Within DFT (PBE), the (11-20) surface of AuAg (R-3m) (8.8 Å film) is found to have a surface energy σ of 0.9 J m-2.